First-principles data

Compound; Space group; System; Method; Result
L12 Zr3Al; -; after r2SCAN structural relaxation; DFT-HSE06; "ballistic conductance per area (across the (001) plane) 0.515 ×10¹⁵ S/m²; ballistic conductance per area (across the (110) plane) 0.513 ×10¹⁵ S/m²; ballistic conductance per area (across the (111) plane) 0.497 ×10¹⁵ S/m²"
Mo5As4; I4/m; after r2SCAN structural relaxation; DFT-PBEsol; "ballistic conductance per area (across the (001) plane) 0.615 ×10¹⁵ S/m²; ballistic conductance per area (across the (100) plane) 0.264 ×10¹⁵ S/m²; ballistic conductance per area (across the (110) plane) 0.267 ×10¹⁵ S/m²; ballistic conductance per area (across the (101) plane) 0.593 ×10¹⁵ S/m²; ballistic conductance per area (across the (111) plane) 0.572 ×10¹⁵ S/m²"
Heusler ScNi2Sn; Fm-3m; r2SCAN structure; r2SCAN + spin-orbit coupling; "ballistic conductance per area (across the (001) plane) 0.523 ×10¹⁵ S/m²; ballistic conductance per area (across the (110) plane) 0.583 ×10¹⁵ S/m²; ballistic conductance per area (across the (111) plane) 0.611 ×10¹⁵ S/m²"
MoPt2Si3; Pmc2_1; at the r2SCAN equilibrium geometry, lattice constants ordered a < c < b; LAK; "ballistic conductance per area (across the (001) plane) 0.346 ×10¹⁵ S/m²; ballistic conductance per area (across the (100) plane) 0.315 ×10¹⁵ S/m²; ballistic conductance per area (across the (010) plane) 0.191 ×10¹⁵ S/m²; ballistic conductance per area (across the (110) plane) 0.302 ×10¹⁵ S/m²; ballistic conductance per area (across the (101) plane) 0.352 ×10¹⁵ S/m²; ballistic conductance per area (across the (011) plane) 0.307 ×10¹⁵ S/m²"
antiperovskite Sc3PbB; -; after r2SCAN structural relaxation; DFT-PBEsol; "ballistic conductance per area (across the (001) plane) 0.128 ×10¹⁵ S/m²; ballistic conductance per area (across the (110) plane) 0.127 ×10¹⁵ S/m²; ballistic conductance per area (across the (111) plane) 0.130 ×10¹⁵ S/m²"
NbNiAs; Pnma; r2SCAN cell and atomic positions, with c > a > b; DFT-HSE06; "ballistic conductance per area (across the (001) plane) 0.142 ×10¹⁵ S/m²; ballistic conductance per area (across the (100) plane) 0.134 ×10¹⁵ S/m²; ballistic conductance per area (across the (010) plane) 0.136 ×10¹⁵ S/m²; ballistic conductance per area (across the (110) plane) 0.138 ×10¹⁵ S/m²; ballistic conductance per area (across the (101) plane) 0.144 ×10¹⁵ S/m²; ballistic conductance per area (across the (011) plane) 0.138 ×10¹⁵ S/m²"
Mg3Pt; P6_3/mmc; after r2SCAN structural relaxation; DFT-PBEsol; "ballistic conductance per area (across the (0001) plane) 0.677 ×10¹⁵ S/m²; ballistic conductance per area (across the (10-10) plane) 0.665 ×10¹⁵ S/m²; ballistic conductance per area (across the (11-20) plane) 0.650 ×10¹⁵ S/m²; ballistic conductance per area (across the (10-11) plane) 0.690 ×10¹⁵ S/m²"
ScNiSi3; Cmmm; r2SCAN-relaxed structure, c < a < b; DFT-HSE06; "ballistic conductance per area (across the (001) plane) 0.467 ×10¹⁵ S/m²; ballistic conductance per area (across the (100) plane) 0.489 ×10¹⁵ S/m²; ballistic conductance per area (across the (010) plane) 0.221 ×10¹⁵ S/m²; ballistic conductance per area (across the (110) plane) 0.482 ×10¹⁵ S/m²; ballistic conductance per area (across the (101) plane) 0.445 ×10¹⁵ S/m²; ballistic conductance per area (across the (011) plane) 0.460 ×10¹⁵ S/m²"